DFT results

- Rb3CoH6 in Fm-3m: DFT (PBEsol) (remark: without LO-TO splitting) highest-frequency Γ mode without LO–TO splitting 1837 cm⁻¹
- Mn<sub>2</sub>Rh<sub>3</sub>Sb in P-3m1, #164: DFT (r2SCAN) (remark: without LO-TO splitting) highest-frequency Γ mode without LO–TO splitting 229 cm⁻¹
- Ru<sub>2</sub>Ge in P-62m, #189: DFT (PBEsol) (remark: without LO-TO splitting) highest-frequency Γ mode without LO–TO splitting 331 cm⁻¹
- Ti2TaMoRh2 in P4mm: DFT (PBEsol) (remark: without LO-TO splitting) highest-frequency Γ mode without LO–TO splitting 265 cm⁻¹
- Sr3Zn6Sn3PbGe2 in Fmm2: PET-OMat-S (machine-learned potential) (remark: without LO-TO splitting) highest-frequency Γ mode without LO–TO splitting 195 cm⁻¹
- RuCuZn2 in P4/mmm: PET-OMAD-S (machine-learned potential) (remark: without LO-TO splitting) highest-frequency Γ mode without LO–TO splitting 264 cm⁻¹
- Hg5Se3Te2 in Imm2: Stillinger-Weber (force field) (remark: without LO-TO splitting) highest-frequency Γ mode without LO–TO splitting 210 cm⁻¹
- TaW3 in Immm: PET-OMAD-S (machine-learned potential) (remark: without LO-TO splitting) highest-frequency Γ mode without LO–TO splitting 210 cm⁻¹
- FePt<sub>3</sub>Co<sub>8</sub> in P2/m, #10: EAM (force field) (remark: without LO-TO splitting) highest-frequency Γ mode without LO–TO splitting 278 cm⁻¹
- Ag6Si in P4/mmm: hybrid DFT (HSE06) (remark: without LO-TO splitting) highest-frequency Γ mode without LO–TO splitting 267 cm⁻¹
- TiPt<sub>2</sub>Al in P4/mmm, #123: vdW-DF3-opt2 (remark: without LO-TO splitting) highest-frequency Γ mode without LO–TO splitting 329 cm⁻¹
- C<sub>6</sub>H<sub>2</sub>Cl<sub>2</sub>O<sub>4</sub> in P2<sub>1</sub>/c, #14, pressurized to 3 GPa: rVV10 (remark: without LO-TO splitting) highest-frequency Γ mode without LO–TO splitting 3001 cm⁻¹